DFT results

According to r²SCAN+rVV10, C32H30N4O4 (P-1, no. 2) has a mean atomic volume of 9 Å^3/atom.

According to r2SCAN, Hf6AlN (R-3, no. 148) has a formation energy per atom of -0.6 eV/atom.

According to r2SCAN, ZrCuSi2 (P4/nmm, no. 129) has an electric field gradient (EFG) V_zz at zirconium nuclei of 0.30 ×10²¹ V/m², a Zr-site field-gradient asymmetry parameter of 0.00, a Zr quadrupolar coupling constant C_Q (absolute value) of 1.27 MHz, a highest nuclear quadrupole resonance frequency of zirconium of 0.381 MHz, an electric field gradient (EFG) V_zz at copper nuclei of 0.68 ×10²¹ V/m² and a Cu-site field-gradient asymmetry parameter of 0.00.

According to r²SCAN with spin–orbit coupling, TlMgInCl6 (P-31c, no. 163) has a spin-splitting energy ΔE (VB) of 0.00 meV, a valence-band spin-splitting strength α_v of 0.00 eV Å, an energy separation of the spin-split conduction bands of 0.00 meV and a coefficient α of the linear-in-k spin splitting in the conduction band of 0.00 eV Å.

According to r²SCAN+U, BaLa3Mn4O10 (Cc, no. 9) has an energy above the convex hull of 34 meV atom⁻¹ and a mass density of 5.94 g cm⁻³.

At the r²SCAN+U level, RbNpNbO6 (Imma) shows a formation energy per atom of -2.8 eV/atom.

According to r²SCAN+rVV10, CsBaNbO4 (P2_1/m, no. 11) has an electron effective mass of 0.58 m_0.

At the r2SCAN level, IrPd2Ga2 (Cmmm) shows an ε_2^inter(0.5 eV) of 14, an ε_2^inter(0.75 eV) of 26, an ε_2^inter(1 eV) of 24, an ε_2^inter(1.25 eV) of 24, an ε_2^inter(1.5 eV) of 20 and an ε_2^inter(2 eV) of 15.